Simulation summary

Calculations on Ra4SbP3H4 [R3m, no. 160] with DFT-PBEsol (remark: doubtful) yield a mean electronic relative permittivity of 7.593 and a long-wavelength refractive index (mean over directions) of 2.756.

Calculations on CrVO4-type AlPO4 with DD-r²SCANH yield a calculated smallest direct gap of 9.598 eV.

Calculations on Cd6Se4TeS [Cm, no. 8] with MS2 yield a calculated band gap of 0.6 eV.

With DD-RSH-CAM+SOC, we obtain for BiSbIn2O6 [Pmn2_1, no. 31] a calculated smallest direct gap of 3.589 eV.

With DFT (r2SCAN), we obtain for FeCoAl2 [Fm-3m] (at 5 GPa) a density of states within about 0.2 eV of the Fermi level of 0.666 states/eV per atom, a mean Fermi velocity of 3.675 10⁵ m/s, a shear modulus (Hill average) of 151.7 GPa, a Young's modulus (Hill average) of 369.8 GPa, an elastic constant C11 of 388.0 GPa and an elastic constant C12 of 135.2 GPa.

Calculations on the Mg-Zr-Au compound Mg3ZrAu4 [Im-3m, no. 229] with DFT (LDA) yield a density of states within about 0.2 eV of the Fermi level of 0.633 states/eV per atom.

Calculations on the manganese mercury telluride Mn3HgTe4 [R3m, no. 160] with AM05 (remark: not the ground state) yield a largest spin moment on one atom of 4.337 μB.

Calculations on the Nb-Ru-Pt compound NbRu2Pt [P4/mmm, no. 123] with LAK yield a volume of 15 Å³/atom.